Relaxed structures from a DFT study of the reaction O-H* + BF3 → O-BF2* + HF (first ligand exchange) on hydroxylated α-Al2O3(0001), with 15.3 bridging OH per nm²

They can include metastable forms, forms that only their symmetry keeps from distorting, and reference structures, such as a clean host or a free molecule. Many lattices were held, and may come from another functional. Learned potentials proposed many of the starting structures, and made any amorphous part.

A slab (49 Al, 1 B, 3 F, 21 H and 84 O atoms), relaxed in r2SCAN+rVV10 with the first 35 atoms held:
158
Lattice="12.5758 0 0 -6.2879 10.891 0 0 0 22.5" pbc="T T F"
Al 0.001 0 6
Al 8.085 1.556 6
Al 3.594 3.112 6
Al -0.897 4.668 6
Al 7.187 6.224 6
Al 2.696 7.78 6
Al -1.796 9.335 6
O 11.002 0.59 6.137
O 1.299 1.069 6.137
O 3.871 1.453 6.137
O 6.511 2.146 6.137
O 9.383 2.625 6.137
O -0.621 3.009 6.137
O 2.019 3.702 6.137
O 4.892 4.181 6.137
O 7.464 4.565 6.137
O -2.472 5.258 6.137
O 0.401 5.737 6.137
O 2.972 6.121 6.137
O 5.612 6.814 6.137
O -4.091 7.293 6.137
O -1.519 7.677 6.137
O 1.121 8.369 6.137
O 3.994 8.848 6.137
O 6.565 9.233 6.137
O -3.37 9.925 6.137
O -0.498 10.404 6.137
O 2.074 10.789 6.137
Al 5.391 1.038 7.002
Al 0.899 2.594 7.002
Al 8.984 4.149 7.002
Al 4.492 5.705 7.002
Al 0.001 7.261 7.002
Al -4.491 8.817 7.002
Al 3.594 10.373 7.002
Al 2.695 0.518 7.278
Al 10.78 2.075 7.279
Al 6.29 3.631 7.278
Al 1.796 5.187 7.278
Al -2.695 6.742 7.279
Al 5.391 8.299 7.28
Al 0.899 9.855 7.278
O 4.278 0.066 8.278
O 6.788 0.559 8.275
O 9.599 0.931 8.276
O -0.214 1.624 8.279
O 2.297 2.117 8.276
O 5.108 2.488 8.276
O 7.87 3.177 8.277
O 10.381 3.669 8.273
O 0.618 4.046 8.281
O 3.376 4.736 8.282
O 5.887 5.226 8.275
O 8.699 5.599 8.274
O -1.111 6.29 8.279
O 1.399 6.782 8.279
O 4.203 7.152 8.282
O 6.969 7.846 8.276
O -3.093 8.338 8.273
O -0.281 8.711 8.278
O 2.477 9.402 8.278
O 4.991 9.895 8.275
O -4.774 10.268 8.275
Al 3.597 3.11 9.138
Al 7.187 6.222 9.148
Al 2.691 7.784 9.146
Al -1.797 9.333 9.148
Al 0.002 0 9.151
Al 8.088 1.554 9.151
Al -0.901 4.665 9.151
Al 5.394 1.033 9.605
Al 0.896 2.595 9.61
Al 8.98 4.148 9.607
Al 4.489 5.707 9.607
Al -0.005 7.265 9.608
Al -4.494 8.818 9.606
Al 3.595 10.376 9.608
O 8.361 0.12 10.458
O 11.19 0.48 10.462
O 1.116 0.966 10.463
O 3.869 1.672 10.453
O 6.699 2.031 10.46
O 9.199 2.518 10.461
O -0.62 3.239 10.458
O 2.212 3.592 10.47
O 4.706 4.072 10.463
O 7.459 4.787 10.455
O -2.286 5.143 10.453
O 0.217 5.642 10.471
O 2.956 6.334 10.485
O 5.798 6.7 10.456
O 8.295 7.184 10.453
O -1.524 7.902 10.456
O 1.308 8.25 10.473
O 3.812 8.737 10.451
O 6.566 9.461 10.457
O -3.185 9.814 10.459
O -0.681 10.295 10.463
Al 2.695 0.512 11.389
Al 10.785 2.078 11.389
Al 6.302 3.626 11.384
Al 1.78 5.181 11.377
Al -2.705 6.737 11.376
Al 5.406 8.301 11.39
Al 0.903 9.851 11.387
Al 12.554 0.023 11.723
Al 8.069 1.573 11.719
Al 3.596 3.101 11.689
Al -0.921 4.693 11.724
Al 7.16 6.243 11.717
Al 2.707 7.802 11.707
Al -1.821 9.349 11.713
O 5.126 2.645 12.55
O 8.696 5.758 12.55
O 4.247 7.321 12.531
O 6.943 0.438 12.606
H 4.823 0.598 12.64
O 9.609 1.101 12.562
O -0.42 1.547 12.619
O 2.453 2.019 12.6
H 0.338 2.157 12.646
O 7.662 3.096 12.619
O -2.04 3.557 12.603
H 8.413 3.715 12.648
O 0.634 4.261 12.557
O 3.23 4.658 12.61
O 6.025 5.11 12.592
H 3.982 5.29 12.606
O -1.361 6.209 12.6
O 6.775 7.768 12.614
O -2.955 8.225 12.592
H 7.541 8.37 12.64
O -0.281 8.874 12.577
O 2.276 9.317 12.605
O 5.138 9.781 12.595
O -4.765 10.447 12.561
O -2.219 10.874 12.616
O 1.631 6.692 12.718
H -0.65 6.863 12.682
H 3.029 9.933 12.656
H 7.334 0.162 13.441
H -1.67 3.294 13.45
H 6.378 4.851 13.448
H -2.594 7.947 13.439
H 5.488 9.494 13.443
H 9.781 1.34 13.473
H 2.8 1.751 13.456
H 5.314 2.841 13.468
H 0.813 4.396 13.498
H 8.889 5.981 13.461
H 4.329 7.504 13.469
H -0.181 9.184 13.479
H -4.595 10.664 13.478
H 2.701 4.608 13.866
B 1.563 6.888 14.044
F 2.161 4.644 14.736
F 0.415 6.793 14.719
F 2.596 7.354 14.761

A slab (49 Al, 1 B, 3 F, 21 H and 84 O atoms), relaxed in r2SCAN+rVV10 with the first 35 atoms held:
158
Lattice="12.5758 0 0 -6.2879 10.891 0 0 0 22.5" pbc="T T F"
Al 0.001 0 6
Al 8.085 1.556 6
Al 3.594 3.112 6
Al -0.897 4.668 6
Al 7.187 6.224 6
Al 2.696 7.78 6
Al -1.796 9.335 6
O 11.002 0.59 6.137
O 1.299 1.069 6.137
O 3.871 1.453 6.137
O 6.511 2.146 6.137
O 9.383 2.625 6.137
O -0.621 3.009 6.137
O 2.019 3.702 6.137
O 4.892 4.181 6.137
O 7.464 4.565 6.137
O -2.472 5.258 6.137
O 0.401 5.737 6.137
O 2.972 6.121 6.137
O 5.612 6.814 6.137
O -4.091 7.293 6.137
O -1.519 7.677 6.137
O 1.121 8.369 6.137
O 3.994 8.848 6.137
O 6.565 9.233 6.137
O -3.37 9.925 6.137
O -0.498 10.404 6.137
O 2.074 10.789 6.137
Al 5.391 1.038 7.002
Al 0.899 2.594 7.002
Al 8.984 4.149 7.002
Al 4.492 5.705 7.002
Al 0.001 7.261 7.002
Al -4.491 8.817 7.002
Al 3.594 10.373 7.002
Al 2.695 0.517 7.28
Al 10.78 2.073 7.279
Al 6.292 3.63 7.278
Al 1.796 5.189 7.277
Al -2.695 6.743 7.277
Al 5.39 8.3 7.281
Al 0.899 9.854 7.278
O 4.276 0.068 8.28
O 6.787 0.559 8.275
O 9.601 0.931 8.276
O -0.211 1.624 8.28
O 2.297 2.122 8.285
O 5.11 2.491 8.28
O 7.87 3.175 8.278
O 10.381 3.668 8.271
O 0.622 4.046 8.285
O 3.378 4.732 8.284
O 5.886 5.221 8.28
O 8.698 5.597 8.273
O -1.116 6.29 8.27
O 1.4 6.781 8.273
O 4.204 7.149 8.281
O 6.969 7.845 8.277
O -3.097 8.34 8.272
O -0.285 8.712 8.275
O 2.479 9.403 8.274
O 4.993 9.894 8.275
O -4.774 10.27 8.277
Al 3.6 3.112 9.137
Al -0.906 4.668 9.141
Al 7.189 6.222 9.149
Al 0.002 0 9.153
Al 8.091 1.55 9.153
Al 2.691 7.785 9.15
Al -1.802 9.333 9.155
Al 5.399 1.026 9.607
Al 0.9 2.599 9.616
Al 8.979 4.143 9.605
Al 4.491 5.709 9.606
Al -0.012 7.279 9.599
Al -4.494 8.816 9.608
Al 3.594 10.368 9.611
O 3.867 1.672 10.45
O 0.193 5.646 10.443
O -1.537 7.896 10.442
O 3.814 8.729 10.449
O 8.36 0.119 10.453
O 11.193 0.476 10.462
O 1.12 0.972 10.47
O 6.7 2.032 10.459
O 9.2 2.515 10.462
O -0.622 3.235 10.455
O 2.22 3.612 10.506
O 4.698 4.081 10.493
O 7.462 4.786 10.457
O -2.291 5.137 10.451
O 2.961 6.319 10.475
O 5.802 6.697 10.458
O 8.299 7.182 10.455
O 1.316 8.244 10.452
O 6.568 9.461 10.459
O -3.187 9.809 10.464
O -0.685 10.289 10.463
Al 1.729 5.234 11.343
Al 2.697 0.503 11.386
Al 10.783 2.067 11.389
Al 6.315 3.626 11.385
Al -2.695 6.735 11.377
Al 5.403 8.296 11.392
Al 0.906 9.843 11.393
Al 12.554 0.017 11.727
Al 8.069 1.562 11.726
Al 3.609 3.074 11.685
Al -0.929 4.673 11.709
Al 7.17 6.247 11.717
Al 2.692 7.788 11.724
Al -1.809 9.341 11.73
O 5.139 2.647 12.546
O 0.645 4.239 12.534
O 4.256 7.294 12.522
O -0.263 8.889 12.53
O 6.93 0.445 12.591
H 4.852 0.562 12.636
O 9.613 1.093 12.556
O -0.421 1.542 12.622
O 2.479 2.029 12.634
O 7.669 3.094 12.621
O -2.041 3.547 12.601
H 8.427 3.705 12.648
O 6.041 5.11 12.602
O 8.706 5.756 12.552
O -1.338 6.189 12.598
O 6.782 7.769 12.612
O -2.939 8.212 12.603
H 7.545 8.372 12.639
O 2.279 9.317 12.59
O 5.138 9.773 12.596
H 3.032 9.93 12.649
O -4.761 10.452 12.565
O -2.221 10.877 12.611
H 0.331 2.158 12.658
O 3.332 4.675 12.705
H 4.061 5.361 12.671
O 1.657 6.637 12.678
H -0.6 6.812 12.669
H 7.235 0.122 13.444
H 2.888 1.684 13.435
H -1.674 3.28 13.448
H 6.422 4.84 13.442
H -0.004 8.685 13.434
H 9.786 1.299 13.475
H 5.364 2.78 13.467
H 0.744 4.527 13.452
H 8.896 5.992 13.461
H 4.258 7.503 13.463
H -2.571 7.942 13.45
H 5.468 9.483 13.451
H -4.596 10.66 13.485
H 2.856 4.758 13.571
B 1.653 6.694 14.116
F 1.741 5.308 14.638
F 0.479 7.255 14.626
F 2.758 7.34 14.68

A slab (49 Al, 1 B, 3 F, 21 H and 84 O atoms), relaxed in r2SCAN+rVV10 with the first 35 atoms held:
158
Lattice="12.5758 0 0 -6.2879 10.891 0 0 0 22.5" pbc="T T F"
Al 0.001 0 6
Al 8.085 1.556 6
Al 3.594 3.112 6
Al -0.897 4.668 6
Al 7.187 6.224 6
Al 2.696 7.78 6
Al -1.796 9.335 6
O 11.002 0.59 6.137
O 1.299 1.069 6.137
O 3.871 1.453 6.137
O 6.511 2.146 6.137
O 9.383 2.625 6.137
O -0.621 3.009 6.137
O 2.019 3.702 6.137
O 4.892 4.181 6.137
O 7.464 4.565 6.137
O -2.472 5.258 6.137
O 0.401 5.737 6.137
O 2.972 6.121 6.137
O 5.612 6.814 6.137
O -4.091 7.293 6.137
O -1.519 7.677 6.137
O 1.121 8.369 6.137
O 3.994 8.848 6.137
O 6.565 9.233 6.137
O -3.37 9.925 6.137
O -0.498 10.404 6.137
O 2.074 10.789 6.137
Al 5.391 1.038 7.002
Al 0.899 2.594 7.002
Al 8.984 4.149 7.002
Al 4.492 5.705 7.002
Al 0.001 7.261 7.002
Al -4.491 8.817 7.002
Al 3.594 10.373 7.002
Al 2.696 0.516 7.275
Al 10.778 2.074 7.276
Al 6.291 3.633 7.28
Al 1.798 5.188 7.277
Al -2.696 6.743 7.278
Al 5.391 8.298 7.283
Al 0.9 9.857 7.279
O 4.28 0.068 8.276
O 6.791 0.563 8.276
O 9.601 0.933 8.275
O -0.214 1.62 8.279
O 2.297 2.11 8.267
O 5.111 2.49 8.274
O 7.871 3.179 8.277
O 10.382 3.669 8.271
O 0.616 4.045 8.279
O 3.371 4.736 8.291
O 5.884 5.225 8.277
O 8.699 5.6 8.273
O -1.11 6.292 8.273
O 1.402 6.784 8.284
O 4.197 7.147 8.295
O 6.97 7.847 8.273
O -3.092 8.342 8.27
O -0.276 8.712 8.281
O 2.475 9.404 8.282
O 4.99 9.894 8.275
O -4.773 10.268 8.273
Al 3.601 3.1 9.131
Al -0.906 4.668 9.138
Al 8.091 1.559 9.155
Al 7.184 6.225 9.151
Al 2.69 7.789 9.161
Al -1.797 9.338 9.15
Al 6.29 10.88 9.152
Al 5.405 1.036 9.608
Al 0.881 2.569 9.588
Al 8.975 4.153 9.607
Al 4.489 5.713 9.633
Al -0.002 7.281 9.604
Al -4.488 8.821 9.604
Al 3.595 10.381 9.611
O 2.205 3.544 10.441
O -2.285 5.153 10.448
O 8.3 7.191 10.449
O -1.528 7.903 10.442
O 3.816 8.737 10.45
O 8.361 0.129 10.454
O 11.195 0.489 10.459
O 1.121 0.963 10.458
O 3.883 1.675 10.453
O 6.699 2.045 10.465
O 9.204 2.525 10.461
O -0.612 3.248 10.46
O 4.693 4.079 10.477
O 7.462 4.794 10.453
O 0.216 5.651 10.454
O 2.934 6.319 10.533
O 5.808 6.711 10.453
O 1.321 8.238 10.496
O 6.572 9.467 10.452
O -3.178 9.817 10.456
O -0.676 10.295 10.457
Al 1.761 5.085 11.259
Al 2.708 0.514 11.378
Al 10.785 2.083 11.392
Al 6.307 3.647 11.407
Al -2.706 6.756 11.372
Al 5.425 8.316 11.399
Al 0.904 9.864 11.394
Al -0.007 0.038 11.725
Al 8.066 1.58 11.726
Al 3.62 3.11 11.693
Al -0.947 4.71 11.708
Al 7.167 6.252 11.722
Al 2.733 7.855 11.745
Al -1.803 9.357 11.722
O 8.718 5.774 12.543
O 4.279 7.387 12.524
O -0.255 8.861 12.52
O 6.922 0.454 12.588
H 4.854 0.587 12.645
O 9.614 1.111 12.559
O -0.412 1.564 12.617
O 2.472 2.013 12.61
O 5.129 2.667 12.576
O 7.673 3.099 12.625
O -2.043 3.57 12.601
O 0.599 4.34 12.575
O 3.102 4.61 12.636
O 6.06 5.12 12.594
O -1.337 6.237 12.598
H -0.648 6.921 12.624
O 6.799 7.785 12.611
O -2.944 8.239 12.593
H 7.564 8.385 12.638
O 2.279 9.367 12.602
O 5.151 9.812 12.583
O -4.749 10.456 12.552
O -2.207 10.884 12.611
H 0.344 2.172 12.665
H 8.423 3.718 12.655
H 3.022 9.994 12.655
H 2.611 6.078 13.041
O 1.852 6.736 13
H 2.879 1.669 13.412
H -1.665 3.311 13.447
H 2.601 4.232 13.37
H -2.595 7.968 13.447
H 7.228 0.158 13.45
H 9.778 1.333 13.476
H 5.301 2.938 13.479
H 0.649 4.753 13.452
H 6.389 4.885 13.464
H 8.902 5.991 13.458
H 4.425 7.372 13.47
H -0.019 8.84 13.454
H 5.432 9.519 13.453
H -4.578 10.645 13.475
B 1.605 6.885 14.506
F 0.599 7.792 14.766
F 1.218 5.592 14.927
F 2.801 7.244 15.093

A slab (49 Al, 1 B, 3 F, 21 H and 84 O atoms), relaxed in r2SCAN+rVV10 with the first 35 atoms held:
158
Lattice="12.5758 0 0 -6.2879 10.891 0 0 0 22.5" pbc="T T F"
Al 0.001 0 6
Al 8.085 1.556 6
Al 3.594 3.112 6
Al -0.897 4.668 6
Al 7.187 6.224 6
Al 2.696 7.78 6
Al -1.796 9.335 6
O 11.002 0.59 6.137
O 1.299 1.069 6.137
O 3.871 1.453 6.137
O 6.511 2.146 6.137
O 9.383 2.625 6.137
O -0.621 3.009 6.137
O 2.019 3.702 6.137
O 4.892 4.181 6.137
O 7.464 4.565 6.137
O -2.472 5.258 6.137
O 0.401 5.737 6.137
O 2.972 6.121 6.137
O 5.612 6.814 6.137
O -4.091 7.293 6.137
O -1.519 7.677 6.137
O 1.121 8.369 6.137
O 3.994 8.848 6.137
O 6.565 9.233 6.137
O -3.37 9.925 6.137
O -0.498 10.404 6.137
O 2.074 10.789 6.137
Al 5.391 1.038 7.002
Al 0.899 2.594 7.002
Al 8.984 4.149 7.002
Al 4.492 5.705 7.002
Al 0.001 7.261 7.002
Al -4.491 8.817 7.002
Al 3.594 10.373 7.002
Al 2.695 0.518 7.28
Al 10.78 2.073 7.28
Al 6.291 3.63 7.277
Al 1.797 5.187 7.277
Al -2.695 6.743 7.277
Al 5.391 8.299 7.28
Al 0.9 9.855 7.277
O 4.277 0.068 8.278
O 6.788 0.558 8.275
O 9.6 0.93 8.276
O -0.213 1.623 8.279
O 2.296 2.122 8.284
O 5.11 2.49 8.279
O 7.87 3.176 8.277
O 10.38 3.669 8.273
O 0.62 4.044 8.283
O 3.379 4.732 8.28
O 5.887 5.222 8.278
O 8.698 5.598 8.275
O -1.118 6.291 8.271
O 1.399 6.781 8.276
O 4.205 7.151 8.28
O 6.971 7.846 8.276
O -3.094 8.34 8.275
O -0.284 8.712 8.276
O 2.48 9.4 8.277
O 4.992 9.892 8.278
O -4.774 10.269 8.277
Al 3.602 3.112 9.14
Al -0.906 4.667 9.143
Al 7.188 6.223 9.149
Al 0.002 -0.001 9.154
Al 8.09 1.552 9.151
Al 2.693 7.78 9.152
Al -1.799 9.336 9.15
Al 5.395 1.032 9.607
Al 0.898 2.594 9.613
Al 8.977 4.146 9.608
Al 4.496 5.707 9.604
Al -0.011 7.275 9.596
Al -4.493 8.817 9.609
Al 3.594 10.367 9.61
O 3.862 1.672 10.446
O 0.187 5.637 10.432
O 8.364 0.116 10.458
O 11.19 0.475 10.463
O 1.116 0.967 10.466
O 6.702 2.03 10.458
O 9.201 2.515 10.46
O -0.622 3.234 10.456
O 2.222 3.614 10.495
O 4.696 4.08 10.488
O 7.459 4.785 10.459
O -2.292 5.14 10.461
O 2.967 6.315 10.469
O 5.805 6.703 10.451
O 8.301 7.184 10.457
O -1.524 7.901 10.456
O 1.311 8.25 10.457
O 3.807 8.728 10.461
O 6.567 9.458 10.461
O -3.186 9.812 10.462
O -0.681 10.294 10.46
Al 1.729 5.211 11.321
Al 2.694 0.508 11.398
Al 10.784 2.069 11.387
Al 6.31 3.62 11.4
Al -2.695 6.738 11.384
Al 5.399 8.296 11.393
Al 0.906 9.845 11.387
Al 12.554 0.017 11.727
Al 8.07 1.569 11.719
Al 3.601 3.081 11.694
Al -0.928 4.68 11.717
Al 7.171 6.242 11.713
Al 2.688 7.793 11.73
Al -1.816 9.352 11.717
O 5.138 2.631 12.533
O 0.646 4.231 12.528
O 4.234 7.314 12.531
O 6.942 0.435 12.6
H 4.821 0.598 12.646
O 9.61 1.097 12.562
O -0.42 1.543 12.62
O 2.451 2.017 12.593
H 0.337 2.155 12.641
O 7.669 3.092 12.619
O -2.036 3.55 12.609
O 6.019 5.118 12.57
H 4.109 5.252 12.586
O 8.707 5.761 12.556
O -1.32 6.208 12.61
O 1.562 6.638 12.552
H -0.578 6.838 12.625
O 6.768 7.758 12.618
O -2.945 8.219 12.597
O -0.275 8.87 12.562
O 2.269 9.308 12.623
O 5.135 9.776 12.593
O -4.766 10.441 12.569
O -2.22 10.872 12.616
H 8.418 3.713 12.657
H 7.523 8.372 12.655
H 3.029 9.917 12.659
O 3.344 4.649 12.79
H 7.32 0.163 13.441
H -1.649 3.27 13.444
H -2.574 7.944 13.44
H 5.461 9.483 13.448
H 9.775 1.344 13.472
H 2.78 1.818 13.476
H 5.255 2.772 13.475
H 0.809 4.46 13.45
H 6.252 4.914 13.479
H 8.869 5.992 13.472
H 1.688 6.424 13.481
H 4.426 7.307 13.47
H -0.116 9.134 13.469
H -4.595 10.684 13.48
B 3.288 4.617 14.328
F 1.99 4.959 14.737
F 3.611 3.344 14.774
F 4.193 5.556 14.791

A slab (49 Al, 1 B, 3 F, 21 H and 84 O atoms), relaxed in r2SCAN+rVV10 with the first 35 atoms held:
158
Lattice="12.5758 0 0 -6.2879 10.891 0 0 0 22.5" pbc="T T F"
Al 0.001 0 6
Al 8.085 1.556 6
Al 3.594 3.112 6
Al -0.897 4.668 6
Al 7.187 6.224 6
Al 2.696 7.78 6
Al -1.796 9.335 6
O 11.002 0.59 6.137
O 1.299 1.069 6.137
O 3.871 1.453 6.137
O 6.511 2.146 6.137
O 9.383 2.625 6.137
O -0.621 3.009 6.137
O 2.019 3.702 6.137
O 4.892 4.181 6.137
O 7.464 4.565 6.137
O -2.472 5.258 6.137
O 0.401 5.737 6.137
O 2.972 6.121 6.137
O 5.612 6.814 6.137
O -4.091 7.293 6.137
O -1.519 7.677 6.137
O 1.121 8.369 6.137
O 3.994 8.848 6.137
O 6.565 9.233 6.137
O -3.37 9.925 6.137
O -0.498 10.404 6.137
O 2.074 10.789 6.137
Al 5.391 1.038 7.002
Al 0.899 2.594 7.002
Al 8.984 4.149 7.002
Al 4.492 5.705 7.002
Al 0.001 7.261 7.002
Al -4.491 8.817 7.002
Al 3.594 10.373 7.002
Al 2.695 0.518 7.281
Al 10.78 2.074 7.28
Al 6.291 3.63 7.278
Al 1.796 5.187 7.277
Al -2.696 6.743 7.277
Al 5.391 8.299 7.281
Al 0.9 9.855 7.278
O 4.276 0.069 8.278
O 6.788 0.558 8.275
O 9.6 0.93 8.276
O -0.213 1.623 8.279
O 2.296 2.122 8.284
O 5.11 2.49 8.279
O 7.87 3.176 8.278
O 10.38 3.669 8.273
O 0.62 4.044 8.283
O 3.379 4.732 8.281
O 5.887 5.222 8.278
O 8.698 5.598 8.275
O -1.118 6.291 8.271
O 1.398 6.781 8.276
O 4.205 7.151 8.28
O 6.971 7.846 8.276
O -3.094 8.339 8.274
O -0.284 8.712 8.276
O 2.48 9.401 8.277
O 4.992 9.892 8.278
O -4.774 10.269 8.277
Al 3.601 3.111 9.14
Al -0.906 4.667 9.143
Al 7.188 6.222 9.148
Al 0.002 -0.001 9.154
Al 8.09 1.552 9.152
Al 2.693 7.781 9.151
Al -1.801 9.336 9.151
Al 5.395 1.032 9.607
Al 0.898 2.594 9.613
Al 8.977 4.145 9.609
Al 4.495 5.706 9.605
Al -0.011 7.275 9.596
Al -4.494 8.816 9.609
Al 3.595 10.368 9.611
O 3.862 1.672 10.446
O 0.187 5.636 10.432
O 8.363 0.116 10.459
O 11.19 0.475 10.463
O 1.115 0.966 10.466
O 6.702 2.03 10.459
O 9.201 2.515 10.461
O -0.622 3.234 10.458
O 2.221 3.614 10.494
O 4.695 4.079 10.489
O 7.459 4.785 10.459
O -2.292 5.14 10.46
O 2.968 6.315 10.47
O 5.804 6.703 10.45
O 8.301 7.183 10.457
O -1.525 7.901 10.456
O 1.311 8.25 10.457
O 3.807 8.727 10.462
O 6.566 9.457 10.462
O -3.186 9.812 10.462
O -0.682 10.294 10.46
Al 1.729 5.212 11.32
Al 2.693 0.507 11.399
Al 10.784 2.069 11.39
Al 6.31 3.62 11.401
Al -2.695 6.738 11.385
Al 5.398 8.294 11.393
Al 0.905 9.846 11.387
Al 12.554 0.016 11.727
Al 8.07 1.569 11.72
Al 3.601 3.08 11.693
Al -0.928 4.68 11.716
Al 7.171 6.241 11.712
Al 2.687 7.792 11.73
Al -1.816 9.35 11.718
O 5.137 2.631 12.534
O 0.646 4.232 12.531
O 4.232 7.311 12.533
O 6.942 0.435 12.6
H 4.819 0.597 12.648
O 9.61 1.097 12.563
O -0.42 1.542 12.62
O 2.448 2.015 12.588
H 0.337 2.154 12.642
O 7.669 3.092 12.62
O -2.035 3.55 12.61
O 6.017 5.118 12.565
H 4.105 5.255 12.582
O 8.707 5.761 12.556
O -1.32 6.207 12.61
O 1.561 6.639 12.552
H -0.577 6.836 12.626
O 6.767 7.757 12.618
O -2.946 8.219 12.597
O -0.274 8.87 12.561
O 2.269 9.308 12.623
O 5.134 9.775 12.594
O -4.767 10.439 12.569
O -2.221 10.871 12.616
H 8.416 3.713 12.659
H 7.521 8.372 12.654
H 3.029 9.916 12.66
O 3.343 4.649 12.788
H 7.319 0.163 13.442
H -1.655 3.276 13.45
H -2.578 7.946 13.442
H 9.775 1.342 13.474
H 2.766 1.825 13.476
H 5.258 2.769 13.476
H 0.8 4.473 13.451
H 6.232 4.925 13.481
H 8.87 5.988 13.472
H 1.697 6.417 13.478
H 4.424 7.316 13.473
H -0.112 9.128 13.47
H 5.459 9.486 13.45
H -4.592 10.677 13.48
B 3.288 4.615 14.325
F 2.001 5.001 14.736
F 3.568 3.333 14.77
F 4.225 5.523 14.788

A slab (49 Al, 1 B, 3 F, 21 H and 84 O atoms), relaxed in r2SCAN+rVV10 with the first 35 atoms held:
158
Lattice="12.5758 0 0 -6.2879 10.891 0 0 0 22.5" pbc="T T F"
Al 0.001 0 6
Al 8.085 1.556 6
Al 3.594 3.112 6
Al -0.897 4.668 6
Al 7.187 6.224 6
Al 2.696 7.78 6
Al -1.796 9.335 6
O 11.002 0.59 6.137
O 1.299 1.069 6.137
O 3.871 1.453 6.137
O 6.511 2.146 6.137
O 9.383 2.625 6.137
O -0.621 3.009 6.137
O 2.019 3.702 6.137
O 4.892 4.181 6.137
O 7.464 4.565 6.137
O -2.472 5.258 6.137
O 0.401 5.737 6.137
O 2.972 6.121 6.137
O 5.612 6.814 6.137
O -4.091 7.293 6.137
O -1.519 7.677 6.137
O 1.121 8.369 6.137
O 3.994 8.848 6.137
O 6.565 9.233 6.137
O -3.37 9.925 6.137
O -0.498 10.404 6.137
O 2.074 10.789 6.137
Al 5.391 1.038 7.002
Al 0.899 2.594 7.002
Al 8.984 4.149 7.002
Al 4.492 5.705 7.002
Al 0.001 7.261 7.002
Al -4.491 8.817 7.002
Al 3.594 10.373 7.002
Al 2.695 0.518 7.28
Al 10.78 2.074 7.28
Al 6.291 3.631 7.278
Al 1.797 5.187 7.277
Al -2.695 6.743 7.278
Al 5.391 8.299 7.28
Al 0.899 9.855 7.277
O 4.277 0.068 8.278
O 6.788 0.558 8.275
O 9.6 0.93 8.276
O -0.213 1.623 8.278
O 2.296 2.122 8.284
O 5.11 2.49 8.279
O 7.87 3.177 8.278
O 10.38 3.67 8.273
O 0.621 4.045 8.285
O 3.379 4.732 8.279
O 5.887 5.223 8.279
O 8.698 5.598 8.276
O -1.117 6.29 8.274
O 1.399 6.78 8.276
O 4.206 7.151 8.279
O 6.971 7.845 8.277
O -3.095 8.339 8.274
O -0.285 8.711 8.275
O 2.48 9.401 8.275
O 4.992 9.893 8.276
O -4.774 10.268 8.277
Al 3.601 3.112 9.139
Al -0.906 4.665 9.147
Al 2.693 7.781 9.147
Al 0.002 0 9.152
Al 8.09 1.552 9.151
Al 7.189 6.222 9.152
Al -1.8 9.335 9.151
Al 5.395 1.031 9.606
Al 0.899 2.596 9.614
Al 8.977 4.146 9.61
Al 4.495 5.707 9.603
Al -0.011 7.273 9.598
Al -4.494 8.815 9.609
Al 3.594 10.369 9.609
O 3.864 1.671 10.446
O 0.19 5.637 10.442
O 8.363 0.116 10.457
O 11.19 0.475 10.462
O 1.116 0.966 10.465
O 6.7 2.03 10.458
O 9.2 2.515 10.46
O -0.625 3.234 10.454
O 2.226 3.614 10.494
O 4.696 4.08 10.486
O 7.458 4.785 10.46
O -2.292 5.14 10.463
O 2.97 6.315 10.469
O 5.801 6.701 10.455
O 8.299 7.183 10.459
O -1.525 7.901 10.456
O 1.311 8.251 10.453
O 3.808 8.729 10.455
O 6.565 9.457 10.46
O -3.186 9.811 10.461
O -0.682 10.294 10.46
Al 1.734 5.214 11.332
Al 2.694 0.505 11.393
Al 10.783 2.069 11.386
Al 6.306 3.618 11.398
Al -2.694 6.739 11.386
Al 5.398 8.294 11.392
Al 0.905 9.846 11.387
Al 12.552 0.014 11.724
Al 8.069 1.57 11.72
Al 3.606 3.079 11.691
Al -0.928 4.681 11.725
Al 7.169 6.24 11.719
Al 2.684 7.794 11.717
Al -1.814 9.352 11.719
O 5.134 2.63 12.544
O 0.648 4.232 12.518
O 4.229 7.311 12.533
O 6.942 0.435 12.596
O 9.611 1.096 12.56
O -0.419 1.541 12.618
O 2.449 2.016 12.585
H 0.343 2.146 12.624
O 7.667 3.094 12.617
O -2.036 3.548 12.611
O 6.016 5.116 12.577
H 4.106 5.253 12.59
O 8.707 5.761 12.558
O -1.324 6.208 12.614
O 1.565 6.644 12.563
H -0.571 6.825 12.639
O 6.767 7.759 12.619
O -2.945 8.221 12.599
H 7.524 8.371 12.65
O -0.273 8.871 12.559
O 2.272 9.308 12.618
O 5.134 9.774 12.595
O -4.767 10.44 12.564
O -2.222 10.874 12.615
H 4.813 0.606 12.654
H 8.415 3.715 12.654
H 3.028 9.921 12.654
O 3.341 4.646 12.79
H 7.307 0.17 13.445
H -1.659 3.268 13.45
H -2.572 7.942 13.44
H 5.47 9.485 13.448
H 9.775 1.339 13.472
H 2.731 1.791 13.476
H 5.245 2.876 13.468
H 0.862 4.261 13.455
H 6.252 4.876 13.478
H 8.873 5.984 13.474
H 1.825 6.474 13.475
H 4.355 7.42 13.477
H -0.103 9.116 13.469
H -4.589 10.655 13.48
B 3.272 4.623 14.328
F 2.175 3.87 14.711
F 4.452 4.072 14.814
F 3.132 5.94 14.761
